First-principles data

- In<sub>4</sub>AlGaP<sub>3</sub>As<sub>3</sub> in Cm: HSE03 (remark: doubtful: it includes the strain energy of another functional's geometry) energy of mixing from In4Ga2P3As3 and In4Al2P3As3 in the P1 structure -2.090 meV/atom